Calculated properties

At the rev-vdW-DF2 level, AlH3Cl* on Co(0001) (remark: this method missed its lab check) shows a reaction energy of formation from solid aluminum, gaseous HCl and gaseous H2 of -3.31 eV.

According to RPBE//rev-vdW-DF2, H(ads) on Rh(111) predosed with Si to 15.9 atoms per nm² (A = 1.57 nm²) (remark: the same calculation in rev-vdW-DF2 missed its lab check on clean surfaces) has a formation energy relative to H2(g) of 0.09 eV.

According to r²SCAN, H_i at the a-SiO2/a-InGaZnO4 interface (model no. 2) (on the a-InGaZnO4 side, 0.8 Å from interface 2, bonds: 1 O at charge +1, 1 Ga and 1 In at charge -1, Fermi level at the valence band maximum of a-InGaZnO4, chemical potential from H2 molecules) (remark: one site in one model; not checked against measurements) has a formation energy (q = +1) of -2.49 eV.

According to rev-vdW-DF2, OH on Al/Sc-terminated Al3Sc(111) (remark: this method missed its lab check) has a reaction energy of formation from gaseous H2O and gaseous H2 of -1.51 eV.

According to HSE06 (relaxed in HSE06), O interstitial in amorphous In-Ga-Zn-O (In:Ga:Zn = 5:1:6) (at a site where it rests at charge 0 as a peroxide ion, with O bonded to Zn at 2.15 Å, In at 2.26 Å, Zn at 2.45 Å, and O bonded to Zn at 2.01 Å, In at 2.23 Å, Ga at 2.32 Å, Fermi level at the conduction band minimum, against ½O2) (remark: a learned potential made the glass; not checked against measurements, and a related check on crystals missed; one site in one model) has a defect formation energy, q = 0 of 0.77 eV and a defect formation energy, q = -2 of -0.13 eV.

According to r2SCAN+rVV10//rev-vdW-DF2, CH3CH2O on Ru(0001) in the presence of preadsorbed Cp (1.9 × 10¹⁴ cm⁻²) (A = 1.59 nm²) (remark: the same calculation in rev-vdW-DF2 missed its lab check on clean surfaces) has an E_form (ref. CH4(g), H2O(g), H2(g)) of 0.95 eV.

According to RPBE//rev-vdW-DF2, RhCp(CO) adsorbed on Al/Rh-terminated RhAl(110) (remark: the same calculation in rev-vdW-DF2 missed its lab check) has a formation energy ΔEf with respect to solid rhodium and gaseous CH4, H2O and H2 of 7.55 eV.

According to HSE06 (relaxed in HSE06), interstitial N2 in amorphous Ga-Zn-O (Ga:Zn = 1:2) (next to a void, where at charge 0 it settles as molecular N2, one N forming a 2.50 Å bond to Zn and the other lacking metal bonds, Fermi level at the bottom of the conduction band, N2 gas as the reference state) (remark: a learned potential made the glass; not checked against measurements; without dispersion; one site in one model) has a defect formation energy, q = 0 of 0.43 eV.

According to r2SCAN+rVV10//rev-vdW-DF2, CH2C(CH2)O* on Pt(111) (remark: the same calculation in rev-vdW-DF2 missed its lab check) has an E_form (ref. CH4(g), H2O(g), H2(g)) of 2.70 eV.

According to DD-PBE0, one N atom replacing one O atom in amorphous In-Ga oxide (In:Ga atomic ratio 2:1) (at an O site with original Ga–O bonds of 1.87 and 1.89 Å and In–O bonds of 2.41 and 2.47 Å, EF at the CBM, referenced to ½N2 and ½O2) (remark: a learned potential made the glass; not checked against measurements, and a related check on crystals missed; a single hole may be bound too weakly; one site in one model; a lower form of another sort isn't counted) has a defect formation energy, q = 0 of 4.72 eV.

According to optB88-vdW//rev-vdW-DF2, SiCH3* on Ni(111) (remark: the same calculation in rev-vdW-DF2 missed its lab check) has an E_form (ref. CH4(g), SiH4(g), H2(g)) of -1.10 eV.

At the HISS level, O interstitial in amorphous In-Ga-Zn-O (In:Ga:Zn = 5:1:3) (site hosting a peroxide anion at net defect charge 0, cation–O distances 1.97 Å (Zn) and 2.35 Å (In) for one atom, 2.11 and 2.16 Å (both In) for the other, electron chemical potential at the CBM, ½O2 reference state) (remark: a learned potential made the glass; not checked against measurements, and a related check on crystals missed; one site in one model) shows a defect formation energy, q = 0 of 1.08 eV and a defect formation energy, q = -2 of -0.69 eV.

At the DD-PBE0 level, a single N-for-O substitution in an amorphous InGaZnO4 model obtained by cooling at 3 K ps⁻¹ (O site with Zn–O = 1.99 Å and In–O = 2.03, 2.05 Å before defect formation, EF = E_CBM, chemical potentials from ½N2 and ½O2) (remark: a learned potential made the glass; not checked against measurements, and a related check on crystals missed; one site in one model) shows a defect formation energy, q = +1 of 6.20 eV and a defect formation energy, q = -1 of 3.45 eV.

At the HSE06 (relaxed in HSE06) level, O interstitial in amorphous In-Ga-Zn-O (In:Ga:Zn = 4:2:3) (site hosting a peroxide anion at net defect charge 0, cation–O distances 1.92 Å (Ga) and 2.08 Å (Zn) for one atom, 1.94 and 1.99 Å (both Zn) for the other, electron chemical potential at the CBM, ½O2 reference state) (remark: a learned potential made the glass; not checked against measurements, and a related check on crystals missed; one site in one model) shows a defect formation energy, q = 0 of 1.07 eV, a defect formation energy, q = -1 of 0.64 eV and a defect formation energy, q = -2 of -0.62 eV.

At the HSE level, O-vacancy defect in a-In-Ga-Zn-O of metal composition In:Ga:Zn = 1:3:6 (atomic) (mean over 3 sites with 4 Zn around the O site, Fermi level at the conduction band minimum, against ½O2) (remark: a learned potential made the glass; not checked against measurements) shows a defect formation energy, q = +2 of 4.66 eV.

According to RPBE//rev-vdW-DF2, CCHCHCCHCC* on Mo(110) (remark: the same calculation in rev-vdW-DF2 missed its lab check) has a reaction energy of formation from gaseous CH4 and gaseous H2 of 8.03 eV.